DFT results

Crystal & Space group & Case & Functional & Result \\
\hline
Pb3ZrTiRuO9 & Amm2 & +2.4% biaxial strain in the (100) plane, other dimensions held & r2SCAN meta-GGA & mean distance to the nearest neighbour 2.052 Å; shortest distance from Zr to its first shell of neighbours 2.029 Å; longest distance from Zr to its first shell of neighbours 2.289 Å \\
CdHgS2 & R3m & +1.5% biaxial strain in the (10-10) plane, other dimensions held & HSE06 hybrid DFT & mean distance to the nearest neighbour 2.577 Å; shortest distance from S to its first shell of neighbours 2.570 Å; longest distance from S to its first shell of neighbours 2.589 Å \\